Simulation summary

We ran HSE06 on the (110) surface of Pt-Ni-Ag compound Pt4NiAg (space group P4/mmm, no. 123) (3.9 Å thick layer) (remark: doubtful) and found that its workfunction is 5.27 eV.
We ran BEEF-vdW on the neutral Sn vacancy in Ag-Sn compound Ag7Sn (space group Fm-3m, no. 225) (Sn-rich environment, 32 atoms per supercell) (remark: doubtful: it includes the strain energy of another functional's geometry) and found that its E_form is 0.52 eV.
We ran PET-OMat-S (machine-learned potential) on the Rh-Co compound RhCo4 (space group I4/mmm, no. 139) and found that its ΔEf is 0.05 eV atom⁻¹.
We ran MS1 on a (11-20)-oriented film of ruthenium boride (RuB) (slab thickness of about 7 Å) and found that its calculated band gap is 0.00 eV.